Calculated properties

As2Se3 (amorphous), one H2 molecule, deepest energy well in a single cell, centered 3.09 Å from the closest atom of the undisturbed matrix, with a closest contact of 3.01 Å between H and As / r2SCAN+rVV10 (remark: not checked against measurements; a learned potential made the glass) / E(host + dissolved gas) − E(host) − E(free gas) -0.07 eV / zero-point energy correction to the solution energy 0.06 eV
Ta (Im-3m), Zn on Ta's site / RPBE on r2SCAN geometries (remark: not checked against measurements) / solution energy of Zn relative to bulk Zn 0.41 eV
an extra V atom in amorphous Ir45Ta55, relaxed from the largest voids, mean over sites / r²SCAN (remark: not checked against measurements; a learned potential made the glass) / solution energy relative to bulk V 0.10 eV / transition-state solution energy for the easiest hop, relative to bulk vanadium 1.41 eV
La2Si2O7 (amorphous), one N2 molecule, deepest energy well in a single cell, centered 1.54 Å from the closest atom of the undisturbed matrix, with a closest contact of 2.73 Å between N and La / r2SCAN on r2SCAN+rVV10 geometries (remark: not checked against measurements; a learned potential made the glass; bonds of the glass change) / E(host + dissolved gas) − E(host) − E(free gas) 0.68 eV
NbSi2 (P6222), interstitial Mg (Mg_i) / optB86b-vdW on r2SCAN geometries (remark: not checked against measurements; it pushes an atom of Si off its site) / solution energy of Mg relative to bulk Mg 4.33 eV
W2C (P-31m), Cl trapped at a vacancy of W, Cl next to 3 W and 5 C, host C displaced off the lattice sites, including the vacancy's formation, Cl taken from HCl with release of H2, removed W referred to the pure element / PBEsol on rescaled r2SCAN geometries (remark: not checked against measurements) / E_sol (no ZPE) 4.01 eV / impurity solution energy after r2SCAN zero-point correction 4.03 eV
GeSe2 (amorphous), one Ne atom, deepest energy well in a single cell, centered 3.45 Å from the closest atom of the undisturbed matrix, with a closest contact of 3.50 Å between Ne and Se / PBE0-D3(BJ) on r2SCAN+rVV10 geometries (remark: not checked against measurements; a learned potential made the glass) / E(host + dissolved gas) − E(host) − E(free gas) -0.07 eV
AlTi2N (P63/mmc), V_N–O complex, O neighboring 6 Ti, incl. N vacancy formation, μ_O from H2O with H2 as product, μ_N from pure N / PBEsol on rescaled r2SCAN geometries (remark: not checked against measurements) / E_sol (no ZPE) 1.54 eV / impurity solution energy after r2SCAN zero-point correction 1.32 eV
an extra Ir atom in amorphous Si2N2O, charge +3, Fermi level at mid-gap, mean over cells' lowest sites / DD-PBE0 on r2SCAN geometries (remark: not checked against measurements; a learned potential made the glass; the guest binds to a flaw of the glass in some cells) / solution energy relative to a free Ir atom 1.57 eV
Al2Pt (Fm-3m), substitutional Ni impurity at the Al site (NiAl) / PBEsol on r2SCAN geometries (remark: not checked against measurements) / Ni impurity formation energy, referenced to bulk Ni and bulk Al 1.44 eV
iridium interstitial in amorphous GeSe2, q = 0, average of the lowest-energy sites of the cells / PBEsol on r2SCAN geometries (remark: not checked against measurements; a learned potential made the glass; the guest binds to a flaw of the glass in some cells) / solution energy relative to bulk Ir -0.44 eV / solution energy relative to a free Ir atom -8.81 eV
RuTi (Pm-3m), Li on Ti's site / RPBE on r2SCAN geometries (remark: not checked against measurements; may not be converged with the cell's size) / Li impurity formation energy, referenced to bulk Li and bulk Ti 1.41 eV
Al2Au (Fm-3m), substitutional Li impurity at the Au site (LiAu) / RPBE on r2SCAN geometries (remark: not checked against measurements) / Li impurity formation energy, referenced to bulk Li and bulk Au 2.22 eV
Ta2N (P-31m), V_Ta–P complex, P in V_Ta (5 Ta, 1 N nearby), displaced host N, solution energy with vacancy formation, μ_P from P2(g), μ_Ta = elemental Ta / PBEsol on rescaled r2SCAN geometries (remark: not checked against measurements) / E_sol (no ZPE) 1.43 eV / impurity solution energy after r2SCAN zero-point correction 1.48 eV
gallium interstitial in amorphous Ta4N, relaxation started from the biggest holes in the network, averaged over sites / r²SCAN (remark: not checked against measurements; a learned potential made the glass) / solution energy relative to bulk Ga -0.70 eV
NiSi (Pnma), substitutional Sb impurity at the Ni site (SbNi) / PBEsol on r2SCAN geometries (remark: not checked against measurements) / Sb impurity formation energy, referenced to bulk Sb and bulk Ni 4.95 eV
Nb4N3 (I4/mmm), V_Nb–Cl complex, most stable of the nonequivalent Nb vacancy sites, Cl with 5 Nb and 8 N neighbors, including vacancy formation, Cl uptake from HCl with H2 evolution, Nb chemical potential set by pure Nb / r²SCAN (remark: not checked against measurements) / E_sol (no ZPE) 2.35 eV / dissolution energy including zero-point vibrational energy 2.35 eV
NiSi2 (Fm-3m), substitutional Mn impurity at the Si site (MnSi) / RPBE on r2SCAN geometries (remark: not checked against measurements) / Mn impurity formation energy, referenced to bulk Mn and bulk Si -0.17 eV
RhSi (Pnma), substitutional Pt impurity at the Si site (PtSi), chemical potentials bounded by the elemental phases or spontaneous vacancy formation, competing compounds not considered / r²SCAN (remark: not checked against measurements) / dissolution energy of Pt from bulk Pt (Rh-rich) 1.35 eV / dissolution energy of Pt from bulk Pt (Si-rich) 3.05 eV
MoC (P-6m2), substitutional Ti impurity at the Mo site (TiMo) / RPBE on r2SCAN geometries (remark: not checked against measurements) / Ti impurity formation energy, referenced to bulk Ti and bulk Mo 0.07 eV
Ni3Si (Pm-3m), substitutional Pt impurity at the Si site (PtSi), chemical potentials bounded by the elemental phases or spontaneous vacancy formation, competing compounds not considered / RPBE on r2SCAN geometries (remark: not checked against measurements) / dissolution energy of Pt from bulk Pt (Ni-rich) 0.69 eV / dissolution energy of Pt from bulk Pt (Si-rich) 2.39 eV
Nb (Im-3m), bound vacancy–boron pair, boron uptake from B2H6 with H2 evolution, at a site bordered by 11 Nb, counting the cost of creating the vacancy / r²SCAN (remark: not checked against measurements) / E_sol (no ZPE) 1.53 eV / dissolution energy including zero-point vibrational energy 1.12 eV
a-SiO2 (low density) containing one interstitial Ga atom, q = 0, average of the lowest-energy sites of the cells / DD-PBE0 on r2SCAN geometries (remark: not checked against measurements; the glass is a bond-switching model) / solution energy relative to a free Ga atom -0.09 eV
additional titanium atom in an amorphous Si-rich SiN:H matrix with 13 atomic percent hydrogen, charge q = +1, EF − E_VBM = Eg/2, mean of the per-cell minimum-energy sites / r²SCAN (remark: not checked against measurements; the glass is a bond-switching model) / solution energy relative to bulk Ti 0.64 eV / solution energy relative to a free Ti atom -4.01 eV
WN (Pm-3m), interstitial Ar (Ar_i), Ar replaces N and the displaced N goes off-lattice (lowest-energy site), 4 W/9 N neighbours, vs. Ar gas / r2SCAN+rVV10 on rescaled r2SCAN geometries (remark: not checked against measurements; the lowest interstitial has a host atom off its site, which may take a high barrier to reach; in the undisturbed crystal it would dissolve less, bind to vacancies much more strongly and perhaps move faster; the small cell strains the interstitial, raising its energy) / E_sol (no ZPE) 9.02 eV / impurity solution energy after r2SCAN zero-point correction 9.07 eV
W2N (I41/amd), substitutional Si impurity at the W site (SiW) / RPBE on r2SCAN geometries (remark: not checked against measurements; the host's order may not be its lowest) / Si impurity formation energy, referenced to bulk Si and bulk W 0.10 eV
an extra Ir atom in amorphous MgSiO3, charge 0, mean over cells' lowest sites / PBEsol on r2SCAN geometries (remark: not checked against measurements; a learned potential made the glass; the glass settled further in some cells) / solution energy relative to bulk Ir 4.26 eV / solution energy relative to a free Ir atom -4.12 eV
Ta2C (P-3m1), substitutional Mg impurity at the Ta site (MgTa), chemical potentials bounded by the elemental phases or spontaneous vacancy formation, competing compounds not considered / optB86b-vdW on r2SCAN geometries (remark: not checked against measurements) / dissolution energy of Mg from bulk Mg (Ta-rich) 2.36 eV / dissolution energy of Mg from bulk Mg (C-rich) 1.36 eV
added lanthanum atom in amorphous SiOₓ at x = 1.75, charge q = +1, EF − E_VBM = Eg/2, mean of the per-cell minimum-energy sites / r²SCAN (remark: not checked against measurements; the glass is a bond-switching model) / solution energy relative to bulk La -0.90 eV / solution energy relative to a free La atom -4.83 eV
NbB2 (P6/mmm), interstitial Li (Li_i) / PBEsol on r2SCAN geometries (remark: not checked against measurements; it pushes an atom of B off its site) / solution energy of Li relative to bulk Li 6.37 eV
an extra Fe atom in amorphous Al2O3, charge 0, mean over cells' lowest sites / DD-PBE0 on r2SCAN geometries (remark: not checked against measurements; a learned potential made the glass; an electronic state is unsure; this method may prefer other sites) / solution energy relative to a free Fe atom 0.08 eV
ZrSi2 (Cmcm), interstitial Mn (Mn_i) / r²SCAN (remark: not checked against measurements) / solution energy of Mn relative to bulk Mn -0.26 eV